formula; space group; system; functional; remark; result
monoclinic HfO2; P2_1/c, No. 14; (Si_Hf–V_Hf) defect complex, charge -3, C1 symmetry, local vibrational mode: the highest of 3, mainly a stretch of O-Si; r2SCAN; its lab check passed, but had no case like this; "Δω_harm (²⁸Si→³⁰Si at defect Si) -12.8 cm-1; ¹⁶O → ¹⁸O isotope shift of the harmonic frequency for an O atom 1.58 Å from the defect Si atom -26.8 cm-1"
sinoite (Si2N2O); -; (Al_Si–P_Si) defect complex, lowest-energy configuration for each charge state; r2SCAN; "the pair may not be bound; not checked against measurements"; "min eig(Pij), elastic dipole tensor, q = -2, EF − E_VBM = 0 (positive for expansion) 7.2 eV; intermediate principal double-force moment of the defect (elastic dipole, positive = expansive), charge -2, Fermi level at the top of the valence band 15.7 eV; largest principal value of the elastic dipole tensor in charge state -2 with the Fermi level at the VBM (positive for lattice expansion) 21.7 eV"
amorphous SiO2 on amorphous InGaZnO4; -; "In atom (bonded to 6 O at 2.03 to 2.27 Å; bonded to the added O; 4.6 Å into the amorphous InGaZnO4 from the interface) at interstitial O (charge -2; 3.6 Å into the amorphous InGaZnO4 from the interface) in a stack"; r2SCAN ΔSCF on HSE06 geometries; "atoms' shifts narrowly missed their lab check; one small model of the interface; includes a wider rearrangement of the stack"; In 3d core-level shift relative to the same atom in the defect-free structure -0.89 eV
WSe2 monolayer; -; one impact of a neutral 50 eV Ar atom, normally incident, offset 0.1 Å from the centre of the widest interatomic gap at the top, straight-line path 1.81 Å from an outermost Se and 1.94 Å from a second outermost Se, Ts = 0 K, at maximum projectile force; r2SCAN; "not checked against measurements; one trajectory, not a mean"; E_pot relative to the resting slab plus the isolated projectile 14.94 eV
the reaction Hf(NH3)F* → Hf(NH2)F* + H* on Hf/N-terminated HfN(100); -; -; r2SCAN+rVV10//rev-vdW-DF2; this method puts whole depositions too far uphill; reaction energy with each species adsorbed separately -2.07 eV
GaAs; F-43m; (111) surface, 19.6 Å slab, relaxed in the 1×1 cell, cut between atomic planes 2.46 Å apart, with Ga outermost on one side and As on the other, on the side cut with Ga outermost, for the outermost Ga atom; r2SCAN; may depend on the slab's thickness; "outward relaxation relative to the bulk-terminated position 0.00 angstrom; magnitude of the lateral shift from the unrelaxed bulk position 0.00 angstrom; net Bader charge 0.54 e; shortest Ga-As interatomic distance 2.436 angstrom; on-site magnetic moment m 0.14 μ_B"
BiSbTe3; P2/m, No. 10; Co_Sb defect, ordered alloy, under the most favorable growth conditions for the defect, Δμ_Co = -0.37 eV and Δμ_Sb = -0.14 eV relative to the elemental phases; r2SCAN+rVV10 with HSE06 band edges; "an unsure finite-size correction; not checked against measurements"; "formation energy at the VBM for charge state 0 1.34 eV; formation energy at the VBM for charge state -1 1.37 eV; formation energy at the VBM for charge state -2 1.79 eV; formation energy with the Fermi level at midgap 1.07 eV"
clean W(110) surface; -; I atom (bonded to C, and to 2 W of the surface) of intact adsorbed EtI, coverage 0.88 × 10¹⁴ cm⁻²; r2SCAN on r2SCAN+rVV10 geometries; at best metastable, as a reacted form is lower; "net Bader charge of the iodine atom in the ground state -0.06 e; Bader atomic charge q(I) in the core-hole final state, hole charge counted 0.10 e; increase in the adsorbate's Bader electron population with the core hole (an overestimate of the charge transfer) 0.80"
fluorinated (-111) facet of m-ZrO2 carrying 18.0 F per square nanometre; -; ligand transfer F* + Zn(C2H5)2 → C2H5* + ZnF(C2H5), which hands C2H5 to a top Zr atom (originally bonded to 5 F and 3 O), cell area 1.33 nm²; transition-state theory on RPBE//r2SCAN+rVV10; "r2SCAN+rVV10 missed its lab check on barriers; the starting site has a lower form; the surface is metastable, as it has a lower form"; "base-10 logarithm of the forward rate per unoccupied site in s⁻¹, from the gas at 1 Torr, 150 °C -22.8; base-10 logarithm of the forward rate per unoccupied site in s⁻¹, from the gas at 1 Torr, 250 °C -18.6; base-10 logarithm of the forward rate per unoccupied site in s⁻¹, from the gas at 1 Torr, 350 °C -15.7"
luzonite Ga3AlAs4; P-43m; interstitial Li, an ordered alloy, in the growth that favours it most, with chemical potentials relative to the elements of -0.87 eV for Li; r2SCAN with HSE06 band edges; "a lower state may be missing; not checked against measurements"; "formation energy at the VBM for charge state +1 -0.37 eV; formation energy with the Fermi level at midgap 0.47 eV"
the reaction MoO2(CH3)I* → MoO2I* + CH3* on Mo(111); -; -; harmonic transition-state theory on optB88-vdW//rev-vdW-DF2; "the same calculation in rev-vdW-DF2 missed its lab check on barriers; a pose with a barely broken bond is lower"; common logarithm of the rate constant of the back reaction in s⁻¹ per site, at 300 °C and unit coverages 9.7
a-InGaO (In:Ga = 3:1); -; "O atom (of a hydroxyl; neighbours Ga at 2.08 Å (which has 6 O), In at 2.14 Å (5 O), Ga at 2.16 Å (5 O); H at 0.992 Å; 0.99 Å from the defect) at interstitial H (charge +1; as a hydroxyl; nearest metals In at 2.6 Å, Ga at 2.6 Å, Ga at 2.7 Å, In at 2.9 Å and In at 2.9 Å)"; HSE06 ΔSCF on r2SCAN geometries; "a learned potential made the glass; without the cell's charged background, about 0.2 eV higher per unit of positive charge"; core-electron binding energy shift ΔCEBE of O 1s from the O mean in the defect-free film 1.68 eV
otherwise uncovered Si0.5Ge0.5(001)-2×1, commensurate with the silicon lattice at −2.0% strain; -; "reaction AsH2* → AsH* + H* (decomposition of an adsorbed fragment; the group's H moves to a surface Si atom that is two bonds from its site, and its As atom bonds to a surface Ge atom that is two bonds from its site) at the two atoms of one dimer (Si-AsH2 and Si-H), surface supercell of 2.36 nm²"; r2SCAN+rVV10; "a state with two lone dangling bonds may have a lower, spin-polarized form; one random arrangement of the alloy; the reference surface relaxed to a lower form"; "length of the newly formed H-Si bond in the product 1.49 angstrom; length of the newly formed As-Ge bond in the product 2.59 angstrom"
α-Al2O3; R-3c; Os on Al's site, charge +3, spin 1, about C1 symmetry, nucleus: Al with 6 O at 1.79 to 2.10 Å, 2.92 Å from the atom with the most spin; PBEsol on HSE06 geometries; the isotropic part lacks core polarization; "isotropic component of the aluminum-27 hyperfine interaction 9.99 MHz; ²⁷Al anisotropic hyperfine constant b (A∥ = a + 2b) 1.21 MHz"
(101) surface of α-cristobalite SiO2 with a single-silanol density of 4.9 nm⁻²; -; "C atom (in a molecule with no bond to the surface; bonded to H, C and 2 Co) of intact adsorbed dicobalt hexacarbonyl tert-butylacetylene, coverage 0.61 × 10¹⁴ cm⁻²"; HSE06 ΔSCF on r2SCAN+rVV10 geometries; its lab check passed, but had no case like this; C 1s core-level binding energy (CLBE, from the surface's pre-adsorption vacuum level, aligned to one measured peak) 289.64 eV
single Zn_Si substitution 0.3 Å below the Si-terminated (021) surface of C49-TiSi2; -; lattice parameters a < c < b; rev-vdW-DF2; "this method missed its lab check on pure metals; the real surface would probably be partly covered by its own adatoms"; "reaction energy ΔE for host + Zn(s) → Zn-substituted host + Si(s) 0.41 eV; segregation energy relative to the equivalent site 5.1 Å below the surface (negative if this site is favored) -0.12 eV"
P_ad on the (111) face of Rh; -; P at 1.8 at./nm², strongest binding site; rev-vdW-DF2; this method missed its lab check on pure metals; reaction energy ΔE of PH3(g) → P(ads) + 3/2 H2(g) (ΔE < 0 exothermic) -2.30 eV
aqueous conversion of [Pd(C2H7NO)2]²⁺ (square planar, singlet, ligand bound by 2 alcohol OH and 2 amine N, protonated at coordinated alcohol O ×2) to [Pd(C2H7NO)2(H2O)2]²⁺ (square planar, singlet, ligand bound by 2 amine N, protonated at alcohol O ×2); -; "balanced by liquid water; ligand, in any protonation state: ethanolamine"; ωB97M-V/SMD//B3LYP-D4 with no outer waters; not checked against measurements; ΔG°(25 °C) 20.8 kJ mol⁻¹
NbSi2; P6_222, No. 180; Ru_i defect; PBEsol on r2SCAN geometries; not checked against measurements; Ru defect formation energy (reference: elemental bulk Ru) 2.64 eV
a-GaZnO (Ga:Zn = 1:1); -; O atom (neighbours Ga at 1.82 Å (which has 4 O), Ga at 1.83 Å (4 O), Zn at 1.93 Å (4 O)), sample 5, generated by quenching, no defect introduced, smeared by 1 eV, energy axis anchored to the peak position measured for ZnO; r2SCAN with a full core hole; "such values missed their lab check; a learned potential made the glass"; "onset energy of the oxygen K-edge NEXAFS spectrum at the 0.25 Mb level 532.94 eV; normalized first moment of the O K-edge XAS spectrum over 528–548 eV 538.71 eV; E_peak (O K-edge XAS, peak 1 of 2) 536.6 eV; position of the 2nd of 2 oxygen K-edge absorption peaks 538.2 eV"
interstitial H in amorphous In-Mg-O with an In/Mg atomic ratio of 5/1; -; averaged across sites, EF at the CBM, relative to half the H2 energy; HSE06; "a learned potential made the glass; not checked against measurements; some of its traps are shallow in r2SCAN, and may ionise in a larger cell"; ΔEf (charge -1) 1.00 eV
amorphous In-Ga oxide (In:Ga = 1:1); -; "O atom (bonded to 2 In and 1 Ga; to 3 In and 1 Ga without the defect; 2.88 Å from the defect) at an O vacancy holding one H (charge -1; as H on metal; the missing O was bonded to 1 In and 2 Ga; nearest metals Ga at 1.7 Å, In at 2.0 Å, Ga at 3.0 Å, Ga at 3.5 Å and Ga at 3.5 Å)"; LAK on r2SCAN geometries; "such values missed their lab check; a learned potential made the glass; it may ionize in a larger cell; metals trap two of the electrons, and in HSE06 such forms are almost never as stable as charge +1; includes a lasting rearrangement of the glass"; ¹⁷O quadrupole coupling C_Q (eQV_zz/h) 2.47 MHz
a-InGaZnO (In:Ga:Zn = 3:2:1) with one O atom replaced by F; -; site mean; HSE06; "a learned potential made the glass; not checked against measurements; some of its traps are shallow in r2SCAN, and may ionise in a larger cell"; trap depth Ec − Et (−1/+1) -0.87 eV
SiO2 on (001) silicon (model 3); -; "O atom (bonded to 2 Si at 1.62 to 1.63 Å with an angle of 137°; 3.5 Å from the defect's centre; 3.0 Å into the amorphous SiO2 from the interface) at a Si dangling bond (backed by three Si, a centre of the Pb family) with added NH2 (charge 0; 0.1 Å into the amorphous SiO2 from the interface) in a stack"; r2SCAN ΔSCF on HSE06 geometries; "atoms' shifts narrowly missed their lab check; one small model of the interface"; EB − ⟨EB⟩ for O 1s (average taken inside the amorphous SiO2 without the defect) -0.09 eV